## methylated amorphous SiO2 (a model of SiOCH), with 2.8 Si-CH3 and 1.4 OH per nm², reaction RuCpEt(CO)2 → Ru(C5H5)Et(CO)* + CO (RuCpEt(CO)2 = dicarbonyl(cyclopentadienyl)(ethyl)ruthenium), 1.45 nm² cell
HSE06-D3(BJ)//r2SCAN+rVV10 results
remark: not checked against measurements; one patch of a glass that a learned potential made; the slab may have a lower form
reaction energy (from the separated reactants to the adsorbed products): 1.17 eV
reaction energy (from the separated reactants to the separated products): 1.38 eV
desorption energy of the gaseous product: 0.21 eV

## Mo(110) with 3.6×10¹⁴ Cl/cm² on its terrace, etch step *MoCl3 + *Cl → MoCl4(g) (the Mo is an adatom, and takes Cl from the terrace), 1.12 nm² cell
r2SCAN+rVV10 results
remark: not checked against measurements
reaction energy (to the adsorbed product in its lowest form found): -0.05 eV

## Ge(100)-(2×1) slab fully Cl-capped at the dimers, one Cl per dimer atom, etch step (*Ge)2(*GeCl)GeCl + Cl(g) → (*Ge)2GeCl2 + *GeCl• (Cl• breaking the Ge-Ge dimer bond), 1.28 nm² cell
RPBE//r2SCAN+rVV10 results
remark: not checked against measurements; without the halogen atom's spin-orbit coupling
reaction energy (from the separated reactants to the product): -0.96 eV

## reaction RhO(MeCp)* → RhO* + (MeCp)* on Rh(211)
RPBE//rev-vdW-DF2 results
remark: this method puts whole depositions too far uphill
reaction energy (each species adsorbed separately): -0.61 eV

## monoclinic HfO2(-111) ALD starting surface with 2.3 terminal hydroxyls and 2.3 bridging hydroxyls (OH) per nm², reaction O-H* + SiMe3(OEt) → O-SiMe3* + EtOH (first ligand exchange), 1.31 nm² cell
rev-vdW-DF2//r2SCAN+rVV10 results
remark: not checked against measurements; other bonds change too
reaction energy (from the separated reactants to the separated products): -0.20 eV
reaction energy (from the separated reactants to the adsorbed products, before desorption): -0.97 eV
desorption energy of the gaseous product: 0.77 eV

## the reaction MoOI2* → MoOI* + I* on Si-terminated hexagonal MoSi2(10-11)
r2SCAN+rVV10//rev-vdW-DF2 results
remark: this method puts whole depositions too far uphill; the surface itself rearranges
reaction energy (each species adsorbed separately): -0.14 eV

## fluorinated (0001)-oriented alpha-phase Al2O3, fluorine areal density 15.3×10¹⁴ cm⁻², ligand transfer F* + SiCl2(CH3)2 → Cl* + SiFCl(CH3)2, which hands Cl to a top Al atom (originally bonded to 3 O and 3 F), 1.37 nm² cell
RPBE//r2SCAN+rVV10 results
remark: not checked against measurements; a surface atom is also pulled from its site
reaction energy (from the separated reactants to the adsorbed products, before desorption): 2.09 eV

## elementary step Al(C2H5)3Cl* + TiCl3* → Al(C2H5)2Cl* + Ti(C2H5)Cl3* on Al-terminated Al3Ti(110)
rev-vdW-DF2 results
remark: this method puts whole depositions too far uphill
reaction energy (each species adsorbed separately): -0.67 eV

## elementary step Al(CH3)3I* + TaI4* → Al(CH3)2I* + Ta(CH3)I4* on Al-terminated Al3Ta(110)
optB88-vdW//rev-vdW-DF2 results
remark: this method puts whole depositions too far uphill
reaction energy (each species adsorbed separately): 0.54 eV

## H-transfer step from adsorbed RuO(OH) to the Ru(10-15) surface, RuO(OH)* → RuO2* + H*
rev-vdW-DF2 results
remark: this method puts whole depositions too far uphill
reaction energy (each species adsorbed separately): -0.27 eV

## H-covered Si(001)-2×1, strained by −1.5% in its plane, reaction H* + H* → H2(g) (recombinative desorption) at the two atoms of one dimer (Si-H and Si-H), 2.29 nm² cell
ωB97M-V//r2SCAN+rVV10 results
remark: not checked against measurements
reaction energy (to the separated products): 2.37 eV
reaction energy (to the adsorbed products, before desorption): 2.28 eV
desorption energy of the gaseous product: 0.09 eV

## clean silicon (001) surface with a 2×1 reconstruction, reaction GeH2(g) → GeH2* (addition to dangling bonds; the Ge atom bridges the two sites) at neighbouring atoms of two dimers in one row (bare Ge and bare Ge), 2.36 nm² cell
RPBE//r2SCAN+rVV10 results
remark: not checked against measurements; a state with two lone dangling bonds may have a lower, spin-polarized form
reaction energy (from the separated reactants to the product): -1.66 eV

## the reaction Al(CH3CH(CH2)CH3)3I* → Al(CH3CH(CH2)CH3)3* + I* on Al/Sc-terminated Al3Sc(111)
rev-vdW-DF2 results
remark: this method puts whole depositions too far uphill; an adsorbate has partly split
reaction energy (each species adsorbed separately): -0.41 eV

## reaction SiHI2* → SiHI* + I* on Si-terminated ZrSi2(021) (axes c < a < b)
rev-vdW-DF2 results
remark: not checked against measurements
reaction energy (each species adsorbed separately): -0.88 eV

## P-P bond scission in adsorbed P2 to give 2 P* on Ir(111)
r2SCAN+rVV10//rev-vdW-DF2 results
remark: not checked against measurements
reaction energy (each species adsorbed separately): -1.32 eV

## SiN(CH3)2* dissociation to N(CH3)2* + Si* at the Si-terminated Mo5Si3(110) surface
optB88-vdW//rev-vdW-DF2 results
remark: not checked against measurements
reaction energy (each species adsorbed separately): 0.12 eV

## Co(CH2CHCH2)_ads → Co_ads + CH2CHCH2_ads on cobalt (0001)
RPBE//rev-vdW-DF2 results
remark: this method puts whole depositions too far uphill
reaction energy (each species adsorbed separately): -0.05 eV

## cleavage of hydrogen from surface-bound CH3CH(CH3)CH3, with CH3CH(CH2)CH3 and H both staying adsorbed, on RuAl(100) terminated by aluminum
r2SCAN+rVV10//rev-vdW-DF2 results
remark: not checked against measurements
reaction energy (each species adsorbed separately): 0.34 eV

## clean Cu(111) surface, reaction SiMe2(nBu)(NMe2) → C8H20NSi* + H* (by C-H scission; SiMe2(nBu)(NMe2) = butyl(dimethylamino)dimethylsilane), 1.48 nm² cell
optB88-vdW//r2SCAN+rVV10 results
remark: not checked against measurements
reaction energy (from the separated reactants to the adsorbed products, with the surface annealed): -0.48 eV

## Ti(N(CH3)2)2Cl2 + AlCl2 → Ti(N(CH3)2)2Cl + AlCl3 (all species adsorbed on γ-TiAl(110), Al termination)
RPBE//rev-vdW-DF2 results
remark: this method puts whole depositions too far uphill
reaction energy (each species adsorbed separately): -0.14 eV

## migration of N(CH3)2 from adsorbed Al(N(CH3)2)(acac) onto the Al/Ni-terminated NiAl(110) surface to leave adsorbed Al(acac), acac: acetylacetonate
rev-vdW-DF2 results
remark: this method puts whole depositions too far uphill
reaction energy (each species adsorbed separately): 1.02 eV

## reaction Mo((CH3)3CN)2(N(CH3)2)2(NH3)* → Mo((CH3)3CN)2(N(CH3)2)2* + NH3* on Mo/N-terminated β-Mo2N(001)
rev-vdW-DF2 results
remark: this method puts whole depositions too far uphill; the program warned about an electronic state
reaction energy (each species adsorbed separately): -0.89 eV

## SiH2CH2CHCH2(ads) → CH2CHCH2(ads) + SiH2(ads) on CoSi2(111) with Si termination
optB88-vdW//rev-vdW-DF2 results
remark: not checked against measurements
reaction energy (each species adsorbed separately): -0.01 eV

## the reaction SiFI2* → SiI2* + F* on Ni/Si-terminated NiSi(111)
r2SCAN+rVV10//rev-vdW-DF2 results
remark: not checked against measurements; the surface itself rearranges; a bond is so stretched that an adsorbate may be little more than its pieces
reaction energy (each species adsorbed separately): -0.89 eV

## the reaction Ni(tmeda)Cl2* + Si* → Ni(tmeda)Cl* + SiCl* on Si-terminated NiSi2(111), tmeda: tetramethylethylenediamine
optB88-vdW//rev-vdW-DF2 results
remark: this method puts whole depositions too far uphill
reaction energy (each species adsorbed separately): -1.08 eV

## clean TiN(100), reaction aniline → NHPh* + H* (by N-H scission, with the H going to the surface's N), 1.16 nm² cell
rev-vdW-DF2//r2SCAN+rVV10 results
remark: not checked against measurements
reaction energy (from the separated reactants to the adsorbed products): -0.42 eV